Simulation summary

We ran PBEsol on Al4NiAg3 in R-3m, rhombohedral and found that its density of states within about 0.4 eV of the Fermi level is 0.388 states/eV per atom.
We ran WC on the (0001) surface of Ni2In3 in P-3m1 (15.9 Å film) (remark: doubtful: it includes the strain energy of another functional's geometry) and found that its surface energy is 1.21 J/m2.
When the (010) facet of AgInSn in Cm, monoclinic (6.4 Å slab) is calculated with PBE (remark: doubtful), the density of states within about 0.2 eV of the Fermi level is 0.375 states/eV per atom.
When ordered SbCl1.5I1.5 in P31m, trigonal is calculated with PBE+D3(BJ), the static permittivity is 23.5.